crystal, space group, case, theory, remark, result
GaAs, F4̄3m, "periodically ordered alloy containing 1 P_As per 8 As lattice sites, neutral Ga₈As₇P supercell, space group F4̄3m, uniaxial tension along [111], all other stress components relaxed", r2SCAN, -, ΔV/V0 at 1% tensile strain 0.7 %; ΔV/V0 at 2.5% tensile strain 1.7 %; ΔV/V0 at 5% tensile strain 3.4 %; ΔV/V0 at 7.5% tensile strain 5.3 %; ΔV/V0 at 10% tensile strain 7.4 %; ΔV/V0 at 12.5% tensile strain 9.6 %
TaLiO₃, R3c, "structure type LiNbO₃, uniaxial strain ⊥ (0001), laterally clamped", r2SCAN, -, ΔV/V0 at 1.2% tensile strain 1.2 %; ΔV/V0 at 3% tensile strain 3.0 %; ΔV/V0 at 6% tensile strain 6.0 %; ΔV/V0 at 9% tensile strain 9.0 %
ZrN, Fm-3m, "in tension along [100], other stresses relaxed", r2SCAN, -, ΔV/V0 at 1% tensile strain 0.6 %; ΔV/V0 at 2.5% tensile strain 1.6 %; ΔV/V0 at 5% tensile strain 3.4 %; ΔV/V0 at 7.5% tensile strain 5.1 %
Au, Fm-3m, "in tension along [100], other stresses relaxed", r2SCAN, past the first instability in r2SCAN, ΔV/V0 at 10% tensile strain 1.9 %; ΔV/V0 at 12.5% tensile strain 2.8 %; ΔV/V0 at 15% tensile strain 3.8 %; ΔV/V0 at 17.5% tensile strain 5.0 %; ΔV/V0 at 20% tensile strain 6.3 %; ΔV/V0 at 22.5% tensile strain 7.7 %
W, Im-3m, "under a constant hydrostatic pressure of 8 GPa, in tension along [100], other stresses relaxed, stress and strain counted from the hydrostatic state", r2SCAN, -, ΔV/V0 at 1% tensile strain 0.4 %; ΔV/V0 at 2.5% tensile strain 1.1 %; ΔV/V0 at 5% tensile strain 2.1 %; ΔV/V0 at 7.5% tensile strain 3.1 %; ΔV/V0 at 10% tensile strain 3.9 %; ΔV/V0 at 12.5% tensile strain 4.4 %
La2O3, P-3m1, "A-type structure, in tension along [10-10], other stresses relaxed", r2SCAN, -, ΔV/V0 at 15% tensile strain 5.7 %; ΔV/V0 at 17.5% tensile strain 7.0 %; ΔV/V0 at 20% tensile strain 8.1 %; ΔV/V0 at 22.5% tensile strain 9.0 %; ΔV/V0 at 24% tensile strain 9.1 %; ΔV/V0 at 25% tensile strain 9.2 %
Ni, Fm3̄m, pure shear stress on the (111) plane in the [112̄] direction, PBEsol, -, relative volume change at 15.8% shear strain 0.6 %; relative volume change at 17.5% shear strain 0.6 %
Ge, Fd3̄m, "periodically ordered alloy containing 1 Si_Ge per 2 Ge lattice sites, charge-neutral GeSi cell with F4̄3m symmetry, sheared on the (111) plane in the [112̄] direction, remaining stresses relaxed to zero", r2SCAN, -, relative volume change at 1.4% shear strain 0.0 %; relative volume change at 3.5% shear strain 0.0 %; relative volume change at 7% shear strain 0.0 %; relative volume change at 10.5% shear strain -0.1 %; relative volume change at 14% shear strain -0.4 %; relative volume change at 17.5% shear strain -0.7 %
Al2O3, R-3c, "corundum-type structure, in biaxial tension in (0001), equal strains in the plane, free along its normal", r2SCAN, -, change in volume when biaxially strained by 0.8% 1.2 %; change in volume when biaxially strained by 2% 3.1 %; change in volume when biaxially strained by 4% 6.2 %; change in volume when biaxially strained by 6% 9.4 %; change in volume when biaxially strained by 8% 12.7 %; change in volume when biaxially strained by 10% 16.0 %
Ta, Im3̄m, pure shear stress on the (001) plane in the [100] direction, r2SCAN, -, relative volume change at 1.4% shear strain 0.0 %; relative volume change at 3.5% shear strain 0.0 %; relative volume change at 7% shear strain 0.1 %; relative volume change at 10.5% shear strain 0.3 %; relative volume change at 14% shear strain 0.6 %; relative volume change at 17.5% shear strain 1.0 %
TiN, Fm-3m, "under a constant hydrostatic pressure of 4 GPa, in shear on (110) along [1-10], other stresses relaxed, stress and strain counted from the hydrostatic state", r2SCAN, -, relative volume change at 1.4% shear strain 0.0 %; relative volume change at 3.5% shear strain 0.2 %; relative volume change at 7% shear strain 0.8 %; relative volume change at 10.5% shear strain 1.7 %
TiSi₂, Fddd, "C54 structure, axes b < a < c, in compression along [010], other stresses relaxed", r2SCAN, past the first instability in r2SCAN, relative volume change at 14% compressive strain -7.6 %; relative volume change at 14.6% compressive strain -7.3 %; relative volume change at 15.3% compressive strain -7.1 %; relative volume change at 15.6% compressive strain -6.9 %; relative volume change at 16% compressive strain -6.4 %